Calculated properties

cubic Bi5AgS8 [F-43m, cubic] by r²SCAN and r²SCAN+rVV10 -> largest linear electro-optic coefficient 2.93 pm/V, largest EO figure of merit n³r 85.5 pm/V, largest electro-optic n³r normalised to the permittivity along the field 3.37 pm/V, refr. index 3.079